Simulation summary

compound; symmetry; case; method; average outward breathing displacement of the defect's nearest neighbours [Å]; largest displacement of a host atom [Å]
Mo1 S3 Ta1 Te1; #156; neutral Ta vacancy, cell size N_atoms = 24; r²SCAN+D3(BJ); 0.063; 0.089
GeSiO4; Cmmm; neutral O vacancy (next to 1 Ge and 2 Si), under +2% of biaxial strain in the (001) plane ({001} on the underlying tetragonal axes), 24-atom cell; DFT-PBEsol; -0.183; 0.729
Ta2O5; C2/m; neutral O vacancy (site 2 of 3), 28-atom cell; DFT-PBE; -0.180; 0.246
Hf1 N6 Nb4 Ta1; #6; neutral N vacancy (next to 1 Hf, 3 Nb and 2 Ta), cell size N_atoms = 24; DFT (r2SCAN); 0.006; 0.042
WMoN2; P3m1; neutral Mo vacancy (site 1 of 2), 32-atom cell; DFT-PBEsol; 0.018; 0.167
Ir2 Si2 Ta1 Zr1; #31; neutral Zr on the Si site (next to 4 Ir, 2 Ta and 3 Zr), cell size N_atoms = 24; DFT-PBEsol; 0.108; 0.209
Ti₂AlN MAX phase; -; neutral Al on the Ti site, cell size N_atoms = 32; DFT-PBEsol; -0.031; 0.031
antimony sulfide (Sb₂S₃); #12; neutral Sb vacancy (5-fold site), cell size N_atoms = 30; PBE+D3(BJ); 0.067; 0.893
ordered Na₀.₅K₀.₅Cl; #166; neutral Na vacancy, cell size N_atoms = 28; DFT-PBE; 0.215; 0.237
ordered Mg₀.₅Cd₀.₅SnO₃; #8; neutral O vacancy (site 2 of 6), cell size N_atoms = 30; DFT-PBE; -0.218; 0.787
ordered Sc₀.₅In₀.₂₅Ga₀.₂₅N; #65; neutral N vacancy (next to 1 Ga, 1 In and 4 Sc), cell size N_atoms = 32; DFT-PBE; 0.058; 0.251
Al1 Ga2 O6 Sc1; #146; neutral Sc vacancy, cell size N_atoms = 40; DFT-PBE; 0.129; 0.374
Sn3Ge5; Amm2; neutral Ge vacancy (site 3 of 4), 32-atom cell; DFT-PBE; -0.378; 0.526
P4 Ta1; #15; neutral P vacancy (next to 3 P and 1 Ta), cell size N_atoms = 30; DFT-PBEsol; -0.048; 0.361
ordered In₀.₅Ga₀.₅S₀.₅Te₀.₂₅Se₀.₂₅; #157; neutral Ga vacancy (site 4 of 4), cell size N_atoms = 24; PBE+D3(BJ); 0.155; 0.632
Bi3 Ge1 Sb1 Te7; #156; neutral Te vacancy (site 3 of 7), cell size N_atoms = 36; rev-vdW-DF2; -0.232; 0.246
C1 N7 Zr8; #2; neutral Zr vacancy (site 4 of 4), cell size N_atoms = 32; DFT-PBE; 0.104; 0.113
C5 Ti8; #166; neutral Ti vacancy (3-fold site), cell size N_atoms = 26; DFT-PBEsol; 0.067; 0.069
Ag1 Mg1; #156; neutral Mg vacancy (site 1 of 6), cell size N_atoms = 48; DFT-PBEsol; -0.021; 0.052
KPt2Se3; R-3m; neutral Se vacancy, 24-atom cell; DFT (r2SCAN); -0.150; 0.456
Zn2SiGeAs4; I-4; neutral As vacancy, 40-atom cell; DFT (r2SCAN); 0.013; 0.406
ordered Zr₀.₅Ti₀.₅N; #123; neutral N vacancy (next to 2 Ti and 4 Zr), cell size N_atoms = 32; DFT-PBEsol; 0.055; 0.112
ordered Ta₀.₇₅Nb₀.₂₅S₂; #8; neutral S vacancy (site 2 of 4), cell size N_atoms = 24; PBE+D3(BJ); 0.177; 0.404
Al5 N6 Sc1; #146; neutral Al vacancy (site 2 of 3), cell size N_atoms = 24; DFT (r2SCAN); 0.286; 0.316
C1 Hf1 N1 Nb1; #156; neutral Nb vacancy, cell size N_atoms = 36; DFT-PBE; 0.091; 0.128
As3 B1 Ga1 In1; #156; neutral As vacancy (next to 3 B and 1 In), cell size N_atoms = 24; DFT-PBEsol; 0.575; 1.135
ordered In₀.₅Al₀.₅Sb; #115; neutral In on the Al site, cell size N_atoms = 32; DFT-PBEsol; 0.121; 0.121
ordered BaHf₀.₅Zr₀.₅O₃; #225; neutral Hf vacancy, cell size N_atoms = 40; DFT-PBEsol; 0.093; 0.143
In3Al2P4As; Cm; neutral In vacancy (next to 1 As and 3 P), 30-atom cell; DFT (LDA); -0.398; 0.590
As2 Mg2 Sr1; #164; neutral As vacancy, biaxially strained by -3% in the (0001) plane (ordered-cell indices), supercell of 30 atoms; DFT-PBE; -0.124; 0.203
C1 Hf2 N1; #12; neutral Hf vacancy (site 1 of 3), cell size N_atoms = 24; DFT-PBE; 0.099; 0.166
SrCuSb; P63/mmc; neutral Sb vacancy, 24-atom cell; DFT (r2SCAN); 0.059; 0.059